When neutral antisite Pt on the Ti sublattice (6-fold site) in Ti6PtGe2 (space group P-62m) (27-atom supercell, referenced to the pure elements) is calculated with r2SCAN+SOC (remark: doubtful: it includes the strain energy of another functional's geometry), the E_f is -0.26 eV.

When a neutral vacant La site (site 2 of 3) in La3YO6 (space group P-6m2) (30-atom supercell, referenced to the pure elements) is calculated with DFT (r2SCAN), the E_f is 10.62 eV.

We ran hybrid DFT (HSE06) on a neutral vacant O site (4-fold site) in BiRu3O6 (space group R3) (30-atom supercell, referenced to the pure elements) (remark: doubtful: it includes the strain energy of another functional's geometry) and found that its E_f is 2.50 eV.

We ran hybrid DFT (HSE06) on a neutral vacant P site (next to 2 Al and 2 In) in InAlP2 (space group Aem2) (32-atom supercell, referenced to the pure elements) (remark: doubtful: it includes the strain energy of another functional's geometry) and found that its E_f is 3.61 eV.

We ran DFT (r2SCAN) on a neutral N interstitial in Sc3In2Al3N8 (space group P2/m) (32-atom supercell, referenced to the pure elements) and found that its E_f is 3.74 eV.

We ran DFT-PBEsol on a neutral vacant Co site (next to 4 Co, 2 Nb, 4 Ru and 2 Ta) in Ta2NbRu4Co5 (space group Pm) (24-atom supercell, referenced to the pure elements) and found that its E_f is 2.21 eV.

When neutral antisite Mn on the Sb sublattice (4-fold site) in CaMnSb2 (space group P4/nmm) (32-atom supercell, referenced to the pure elements) is calculated with DFT (r2SCAN) (remark: not the ground state), the E_f is 2.47 eV.

We ran DFT (r2SCAN) on a neutral W interstitial in Nb3WAl2C2 (space group P3m1) (32-atom supercell, referenced to the pure elements) and found that its E_f is 3.31 eV.

We ran DFT (LDA) on a neutral vacant Ni site (site 4 of 4) in TiMoNi4Si9 (space group Cm) (45-atom supercell, referenced to the pure elements) (remark: doubtful: it includes the strain energy of another functional's geometry) and found that its E_f is 2.38 eV.

When neutral antisite P on the Al sublattice (site 2 of 3) in GaAl3PSb3 (space group R3m) (32-atom supercell, referenced to the pure elements) is calculated with N12 (remark: doubtful: it includes the strain energy of another functional's geometry), the E_f is 1.43 eV.

We ran DFT (LDA) on a neutral vacant As site (site 2 of 4) in Ga5Al2As4Sb3 (space group P1) (42-atom supercell, referenced to the pure elements) (remark: doubtful: it includes the strain energy of another functional's geometry) and found that its E_f is 3.22 eV.

We ran rMS-RPBEl on a neutral vacant Mg site in Mg3PdGa2Al3 (space group P31m) (27-atom supercell, referenced to the pure elements) (remark: doubtful: it includes the strain energy of another functional's geometry) and found that its E_f is 1.50 eV.

When a neutral Ag vacancy (site 1 of 3) in SrAg6Zn6 (space group C2/m) (26-atom cell, from the pure elements) is calculated with DFT (r2SCAN), the E_f is 0.77 eV.

We ran DFT-PBEsol on a neutral S interstitial in Zn6S2SeTe3 (space group Cm) (36-atom supercell, referenced to the pure elements) and found that its E_f is 0.73 eV.

When a neutral vacant Cs site in Cs2KRhCl6 (space group Fm-3m) (40-atom supercell, referenced to the pure elements) is calculated with DFT-PBEsol, the E_f is 4.41 eV.

When a neutral C interstitial in Ti5NbCN5 (space group P3m1) (48-atom supercell, referenced to the pure elements) is calculated with DFT-PBEsol, the E_f is 7.30 eV.

When neutral antisite Te on the Mo sublattice (next to 1 S, 3 Se and 2 Te) in Mo4S2Se5Te (space group Pm) (24-atom supercell, referenced to the pure elements) is calculated with vdW-DF3-opt2 (remark: doubtful: it includes the strain energy of another functional's geometry), the E_f is 4.91 eV.

We ran DFT (r2SCAN) on a neutral vacant In site in Zr3InC (space group Pm-3m) (40-atom supercell, referenced to the pure elements) and found that its E_f is 3.98 eV.

We ran SevenNet-l3i5 (machine-learned potential) on neutral antisite Ni on the Fe sublattice (next to 3 Co, 4 Fe and 1 Ni) in Fe6CoNi (space group R-3m) (32-atom supercell, referenced to the pure elements) and found that its E_f is 0.22 eV.

We ran BEEF-vdW on neutral antisite Pd on the Ag sublattice (site 1 of 2) in Pd12Ag3Cu (space group P4/mmm) (32-atom supercell, referenced to the pure elements) (remark: doubtful: it includes the strain energy of another functional's geometry) and found that its E_f is 0.04 eV.

We ran DFT-PBEsol on a neutral Ni vacancy (4-fold site) in PtNi5Se8 (space group I-4m2) (28-atom cell, from the pure elements) and found that its E_f is 0.79 eV.

We ran DFT-PBEsol on the neutral vacancy (site 2 of 2) in ruthenium (space group R-3m) (36-atom supercell, referenced to the pure elements) and found that its E_f is 2.89 eV.

We ran PET-OMat-S (machine-learned potential) on a neutral vacant Zr site (next to 4 Ge and 2 Si) in Zr3GeSi (space group C2/m) (30-atom supercell, referenced to the pure elements) and found that its E_f is 3.75 eV.

We ran PET-OMAD-S (machine-learned potential) on the neutral Cu interstitial in GaAl2N2As (space group P1) (24-atom supercell, referenced to the pure elements) and found that its E_f is 1.90 eV.

When a neutral vacant Al site (4-fold site) in Mg2InAl3O8 (space group C2/m) (28-atom supercell, referenced to the pure elements) is calculated with MS0 (remark: doubtful: it includes the strain energy of another functional's geometry), the E_f is 11.68 eV.

We ran BEEF-vdW on neutral antisite La on the Ag sublattice (16-fold site) in LaAg5 (space group F-43m) (24-atom supercell, La-rich conditions) (remark: doubtful: it includes the strain energy of another functional's geometry) and found that its E_f is 0.85 eV.

We ran HSE06+D3(BJ) on a neutral vacant Br site (5-fold site) in KSnFBr2 (space group P2_1/m) (30-atom supercell, referenced to the pure elements) (remark: doubtful: it includes the strain energy of another functional's geometry) and found that its E_f is 3.35 eV.

We ran MACE-MPA-0+D3(BJ) (machine-learned potential) on a neutral vacant O site in KAs4O6Br (space group P6/mmm) (36-atom supercell, referenced to the pure elements) and found that its E_f is 3.33 eV.

When a neutral As vacancy (site 3 of 3) in In3Ga3N2As4 (space group Cm) (36-atom cell, from the pure elements) is calculated with r2SCAN+D3(BJ)-ATM, the E_f is 3.18 eV.

When a neutral vacant Al site in Sc2GaAlN4 (space group I-4) (32-atom supercell, referenced to the pure elements) is calculated with MACE-MPA-0 (machine-learned potential), the E_f is 7.77 eV.

We ran DFT-PBEsol on a neutral vacant Cl site in Sb3O4Cl (space group P2/c) (32-atom supercell, referenced to the pure elements) and found that its E_f is 3.17 eV.

We ran r2SCAN+SOC on neutral antisite Pd on the Pt sublattice in Sc2PtPd (space group P4/mmm) (32-atom supercell, referenced to the pure elements) and found that its E_f is 0.75 eV.